1. tetragonal CaIn2Bi (space group P4/mmm): DFT-PBEsol lowest optical phonon at the zone centre (negative if imaginary) -33.47 cm⁻¹